DFT results

r2SCAN run on rutile germania in P4_2/mnm, no. 136, hydrogen–arsenic defect pair (H(i)–As(Ge)), charge 0, C1 symmetry, atom: the defect's H, with 1 O as neighbours finished: distance H···O (to the nearest acceptor that the O-H faces) = 1.91 Å, distance O···O (to the nearest acceptor that the O-H faces) = 2.87 Å, angle O-H···O (to the nearest acceptor that the O-H faces) = 166 degrees